Calculated properties

| crystal | symmetry | theory | remark | formation energy referenced to the R$\bar{3}$m phases of Cs$_4$SSe and K$_4$SSe [meV atom⁻¹] |
|---|---|---|---|---|
| CsK$_3$SSe | No. 160 | HSE | doubtful: it includes the strain energy of another functional's geometry | 19.79 |